First-principles data

We ran DFT-PBEsol on the (001) facet of Ge₃Y [Cmcm] (5.8 Å slab) and found that its work function is 4.0 eV. When the (001) facet of B1 CNb (6.7 Å slab) is calculated with DFT-r2SCAN, the work function is 3.5 eV. Measurements on CNb (Fm-3m) find a work function of 3.8 eV. When the (101̄0) facet of L11 CuNi [R3̄m] (3.5 Å slab) is calculated with DFT (LDA), the work function is 5.2 eV. We ran RPBE on the (112̄0) facet of ordered AlP₀.₅As₀.₅ [R3̄m] (12.7 Å slab) and found that its work function is 4.5 eV.